compound & space group & functional & result \\
\hline
Cl6 Li2 Na1 Pu1 & R3, #146 & r2SCAN+U & abs(m$_{spin}$) on Pu (SOC) 4.55 Bohr magnetons; total spin magnetic moment with spin-orbit coupling 4.85 μB per formula unit \\
CrO$_8$Sr$_4$Ta & Cmmm, orthorhombic & r2SCAN+U & abs(m$_{spin}$) on Cr (SOC) 2.37 Bohr magnetons \\
Co$_4$Ir$_4$Ni & I4/mmm, tetragonal & r²SCAN & abs(m$_{spin}$) on Co (SOC) 1.94 Bohr magnetons \\
CuO$_4$W & P$\bar{1}$, triclinic & r²SCAN & abs(m$_{spin}$) on Cu (SOC) 0.67 Bohr magnetons \\
Y8SnBi5 & I-4 & r2SCAN+rVV10 & abs(m$_{spin}$) on Y (SOC) 0.31 Bohr magnetons; total spin magnetic moment with spin-orbit coupling 5.06 μB per formula unit \\
MnPt$_6$Ru & C2/m, monoclinic & r²SCAN & abs(m$_{spin}$) on Mn (SOC) 4.01 Bohr magnetons; abs(m$_{spin}$) on Ru (SOC) 1.50 Bohr magnetons \\
Ba$_6$O$_8$Pu & Fm$\bar{3}$m, cubic & r²SCAN & abs(m$_{spin}$) on Pu (SOC) 3.38 Bohr magnetons \\
SnV$_2$ & I4/mmm, tetragonal & r²SCAN & abs(m$_{spin}$) on V (SOC) 1.72 Bohr magnetons \\
NbPtTi$_2$ & P4$_2$/mmc, tetragonal & r²SCAN & abs(m$_{spin}$) on Ti (SOC) 0.28 Bohr magnetons \\
CrO$_6$SrTe & P312, trigonal & r²SCAN & abs(m$_{spin}$) on Cr (SOC) 1.63 Bohr magnetons \\
NpO$_{12}$Y$_6$ & R$\bar{3}$, rhombohedral & r²SCAN & abs(m$_{spin}$) on Np (SOC) 0.94 Bohr magnetons; total spin magnetic moment with spin-orbit coupling 0.94 μB per formula unit \\
B$_4$BiMn$_3$O$_{12}$ & C2, monoclinic & r2SCAN+U & abs(m$_{spin}$) on Mn (SOC) 3.35 Bohr magnetons; total spin magnetic moment with spin-orbit coupling 4.00 μB per formula unit \\
NaO$_5$S$_3$U$_3$ & P$\bar{6}$2m, hexagonal & r²SCAN & abs(m$_{spin}$) on U (SOC) 0.83 Bohr magnetons \\
Cl$_4$NpO$_2$Rb$_2$ & C2/m, monoclinic & r2SCAN+U & abs(m$_{spin}$) on Np (SOC) 0.74 Bohr magnetons; total spin magnetic moment with spin-orbit coupling 0.92 μB per formula unit \\
Cl$_2$Cu$_2$O$_6$PbTe$_2$ & P2$_1$, monoclinic & r2SCAN+U & abs(m$_{spin}$) on Cu (SOC) 0.68 Bohr magnetons \\
CuPd$_3$Pt$_2$ & P4/mmm, tetragonal & r²SCAN & abs(m$_{spin}$) on Pt (SOC) 0.15 Bohr magnetons; total spin magnetic moment with spin-orbit coupling 0.64 μB per formula unit \\
CrF$_6$MgTl$_2$ & I4/mmm, tetragonal & r2SCAN+U & abs(m$_{spin}$) on Cr (SOC) 3.14 Bohr magnetons; total spin magnetic moment with spin-orbit coupling 4.00 μB per formula unit \\
Co5Ir & P-62m & r²SCAN & abs(m$_{spin}$) on Co (SOC) 1.94 Bohr magnetons; abs(m$_{spin}$) on Ir (SOC) 0.66 Bohr magnetons; total spin magnetic moment with spin-orbit coupling 9.65 μB per formula unit \\
BaBiOsO6 & P312 & r²SCAN & abs(m$_{spin}$) on Os (SOC) 0.48 Bohr magnetons; total spin magnetic moment with spin-orbit coupling 0.92 μB per formula unit \\
CrPt$_3$Rh$_2$ & Fddd, orthorhombic & r²SCAN & abs(m$_{spin}$) on Cr (SOC) 2.96 Bohr magnetons \\
F$_6$Fr$_2$RbV & R$\bar{3}$m, rhombohedral & r2SCAN+U & abs(m$_{spin}$) on V (SOC) 1.55 Bohr magnetons; total spin magnetic moment with spin-orbit coupling 2.00 μB per formula unit \\
Fr$_2$KO$_{14}$Si$_4$U$_2$ & Cmmm, orthorhombic & r2SCAN+U & abs(m$_{spin}$) on U (SOC) 1.16 Bohr magnetons \\
Co$_4$Pd$_2$Pt & Cmmm, orthorhombic & r²SCAN & abs(m$_{spin}$) on Co (SOC) 2.07 Bohr magnetons; abs(m$_{spin}$) on Pd (SOC) 0.26 Bohr magnetons; abs(m$_{spin}$) on Pt (SOC) 0.32 Bohr magnetons; total spin magnetic moment with spin-orbit coupling 8.61 μB per formula unit \\
Sc2CoAgSn2 & P3m1 & r²SCAN & abs(m$_{spin}$) on Co (SOC) 1.57 Bohr magnetons \\
Fe2NiPt & I4/mmm & r²SCAN & abs(m$_{spin}$) on Fe (SOC) 3.11 Bohr magnetons; abs(m$_{spin}$) on Ni (SOC) 0.76 Bohr magnetons; abs(m$_{spin}$) on Pt (SOC) 0.39 Bohr magnetons; total spin magnetic moment with spin-orbit coupling 7.04 μB per formula unit \\
Cl$_6$InKU & P$\bar{3}$1c, trigonal & r2SCAN+U & abs(m$_{spin}$) on U (SOC) 1.78 Bohr magnetons; total spin magnetic moment with spin-orbit coupling 1.90 μB per formula unit \\
Au$_2$Mn$_3$Pd$_3$ & Cmmm, orthorhombic & r²SCAN & abs(m$_{spin}$) on Mn (SOC) 4.20 Bohr magnetons; total spin magnetic moment with spin-orbit coupling 5.00 μB per formula unit \\
CoCr$_3$Te$_8$ & C2/m, monoclinic & r2SCAN+rVV10 & abs(m$_{spin}$) on Co (SOC) 0.34 Bohr magnetons; abs(m$_{spin}$) on Cr (SOC) 3.01 Bohr magnetons; abs(m$_{spin}$) on Te (SOC) 0.13 Bohr magnetons \\
Co2(TeO3)Br2 & Pccn & r2SCAN+U+rVV10 & abs(m$_{spin}$) on Co (SOC) 2.51 Bohr magnetons \\
K2Pu2I2Cl5 & I4/mmm & r2SCAN+rVV10 & abs(m$_{spin}$) on Pu (SOC) 4.93 Bohr magnetons \\
BiBr$_6$RbTl & P312, trigonal & r2SCAN+rVV10 & abs(m$_{spin}$) on Tl (SOC) 0.27 Bohr magnetons \\
Cl$_5$MgMnTl & C2/c, monoclinic & r2SCAN+U+rVV10 & abs(m$_{spin}$) on Mn (SOC) 4.34 Bohr magnetons \\